| compound | case | theory | remark | O 1s core-level binding energy shift relative to the O average in the defect-free film [eV] |
|---|---|---|---|---|
| amorphous InGaZnO4 | O atom (neighbours Ga at 1.86 Å (which has 4 O), Zn at 2.03 Å (5 O), In at 2.20 Å (6 O), In at 2.31 Å (6 O); 3.73 Å from the defect) at an O vacancy holding one H (charge +1; as H on metal; the missing O was bonded to 1 In, 2 Ga and 1 Zn; nearest metals Zn at 2.0 Å, Ga at 2.2 Å, In at 2.3 Å, Zn at 3.3 Å and Ga at 3.4 Å) | HSE06 ΔSCF on r²SCAN geometries | not checked against measurements; a learned potential made the glass; includes a lasting rearrangement of the glass; without the cell's charged background, about 0.2 eV higher per unit of positive charge | 0.16 |